Calculated properties

[HSE12+SOC] potassium copper hydride KCuH2 (I-42d, no. 122): volume = 13.7 Å³ per atom